rock-salt PbSe in Fm-3m, Er on Pb's site
functional: r2SCAN+rVV10 with HSE06 band edges
remark: a further charge may be stable; this method missed its lab check
most positive stable charge state: 1 e
minimum stable charge state: 0.00 e

cristobalite-like GeSe2 in I-42d, No. 122, Ag in an interstitial position (Ag(i))
functional: HSE06
remark: a lower state may be missing; a further charge may be stable; this method missed its lab check
most positive stable charge state: 1 e
minimum stable charge state: -1 e

In3AlAs4 in P-43m, No. 215, Ag in an interstitial position (Ag(i)), an ordered alloy
functional: HSE06
remark: a lower state may be missing; this method missed its lab check
most positive stable charge state: 1 e
minimum stable charge state: 0.00 e

GaAlSb2 in P-4m2, No. 115, As at the Al position (As(Al)), an ordered alloy
functional: DD-RSH-CAM
remark: a charge may not be stable
most positive stable charge state: 2 e